Compound, Symmetry, System, Method, Remark, Result
Na3Ag2Cl5, Immm, "neutral Na vacancy (site 1 of 2), 30-atom cell, from the pure elements", MACE-MPA-0 (machine-learned potential), -, E_form 3.1 eV
chromium thiophosphate (CrPS4), C2/m, "2D slab, 2L", HSE03, -, VBM depth below vacuum 6.5 eV
MoSiO4, Cmmm, -, PBE, doubtful: it includes the strain energy of another functional's geometry, ΔEf -2.1 eV/atom
CdInAlO4, R3m, "(11-20) face, 5.0 Å slab", PBE, -, VBM depth below vacuum 5.6 eV
CoTi, Pm-3m, "(110) face, 12.5 Å slab", PBE, doubtful, E_vac − EF 4.1 eV
TiSi, Cmmm, "(100) surface, 7.2 Å film", LDA, -, E_vac − EF 4.1 eV
GaAl2P3, P3m1, "(11-20) face, 3.9 Å slab", PBE, -, mean distance to the closest neighbouring atom 2.301 Å; height difference between the highest and lowest nuclei in the film 2.326 Å; shortest nearest-neighbor distance 2.299 Å
MnCoAs, P4/nmm, -, PBEsol, -, lattice parameter a 3.583 Å; cell parameter along the c axis 5.899 Å; calculated density 8.279 g/cc; mean distance to the closest neighbouring atom 2.364 Å; shortest nearest-neighbor distance 2.340 Å
LiCoAs, P4/nmm, -, r2SCAN, -, DOS within ~0.4 eV of EF 0.618 states/eV per atom
BiSbTe3, R3m, -, PBE+D3(BJ), -, cell volume per atom 32 Å³/atom
SrCaZr2Al8, Cm, -, LDA, -, DOS within ~0.4 eV of EF 0.484 states/eV per atom
SnGe, P3m1, "In_Sn defect (next to 4 Sn), on 1 of 12 sublattice sites", PBEsol, -, DOS within ~0.4 eV of EF 0.146 states/eV per atom
TaWMo, I4mm, "(100) face, 6.4 Å slab", EAM (force field), -, surface energy γ 2.6 J m-2
NaLiSi4N6, Cm, -, PBE, -, electron band mass 0.47 m_e
MoSTe, R3m, -, HSE06@PBE, -, calculated minimum direct band gap 2.088 eV
NaZn4As3, R-3m, "Li substituting for Zn (4-fold site), 6.25% Li", PBEsol, -, lattice parameter a 4.098 Å; cell parameter along the c axis 32.70 Å; average of the 4 shortest interatomic distances from the doping site 2.603 Å; relative change in volume per atom -0.614 %
GaAlAsP, Pmc21, -, PBE0@PBE, -, calculated electronic band gap 2.8 eV
matlockite-type BaFCl, -, "(100) face, 4.4 Å slab", rev-vdW-DF2, doubtful: it includes the strain energy of another functional's geometry, surface energy γ 0.5 J m-2
Ti2BC, P21/m, "(100) surface, 4.4 Å film", PBEsol, -, surface energy γ 1.9 J m-2
MgCu2TiO4, C2/m, "(010) face, 4.6 Å slab", PBE, -, surface energy γ 1.1 J m-2
ZrOS, P213, -, HSE06@PBE, -, calculated maximum gap around the Fermi energy 3.742 eV; calculated E_gap (HOMO-LUMO) 3.742 eV
Mn2Au5, C2/m, "(100) face, 4.5 Å slab", PET-OMat-S (machine-learned potential), -, surface energy γ 1.1 J m-2
rhombohedral antimony, -, "(10-11) face, 10.8 Å slab", PBE, doubtful, DOS within ~0.2 eV of EF 0.149 states/eV per atom
HfTi2N3, I4/mmm, "V_Hf× defect, supercell size: 30 atoms", PBE, -, mean radial shift ⟨Δr⟩ of the defect's first neighbours (negative if inward) 0.085 Å; largest atomic shift in the host crystal 0.136 Å